PBEsol+DMFT run on Mn4Rh4Co3IrSi4 (#215) finished: largest paramagnetic-state d-shell local moment at long times = 3.663 Bohr magnetons, max. d-shell μ_inst = 3.801 Bohr magnetons
N12 run on CoCuIn (#63), Au replacing Co, 1 out of 8 finished: density of states within about 0.4 eV of the Fermi energy = 0.711 states/eV per atom, DOS spin polarization near E_F = -5.20 %, net spin magnetisation per cell = 1.1 Bohr magnetons, largest single-site spin moment (m_max) = 1.233 Bohr magnetons
optB88-vdW run on Os2B3 (#194), Ag replacing Os, 1 out of 16 finished: density of states within about 0.4 eV of the Fermi energy = 0.197 states/eV per atom
HSE run on half-Heusler TiNiGe (F-43m) finished: polycrystalline longitudinal sound velocity = 6.559 km s⁻¹, polycrystalline transverse sound velocity = 3.747 km s⁻¹, Debye temperature from elastic constants = 506.4 K
HSE run on AgAlSe2O8 (#12) finished: heat of formation = -1.12 eV/atom
GGA-PBEsol run on ReWCr10 (#2) finished: K_0 = 293 GPa
HSE06+D3(BJ) run on Ga7AlTe4Se4 (#156), Ge replacing Ga (site 5 of 7), 1 out of 21 (remark: doubtful) finished: net spin magnetisation per cell = 1 Bohr magnetons
r²SCAN run on orthorhombic Pt3Si, Zn replacing Pt (site 2 of 2), 1 out of 24 finished: lattice parameter a = 5.656 Å, b-axis lattice constant = 7.565 Å, lattice constant c = 5.562 Å, average of the 2 shortest interatomic distances from the doping site = 2.659 Å, ΔV/V (per-atom volumes) = 0.242 %
MACE-MPA-0 (machine-learned potential) run on Mg3MnN3 (#63), neutral Mn vacancy, relative to the pure elements, supercell of 28 atoms finished: ΔE_f = 2.78 eV
r²SCAN run on Pt4PdAu (#123) finished: lattice parameter a = 2.800 Å, lattice constant c = 11.94 Å
GGA-PBEsol run on Ta5W4Pd (#123), neutral Ta-on-W antisite defect (8-fold site), 40 atoms per supercell finished: density of states within about 0.4 eV of the Fermi energy = 0.766 states/eV per atom
GGA-PBEsol run on Ca2PtP (010) surface (#38), 4.3 Å thick layer finished: WF = 2.05 eV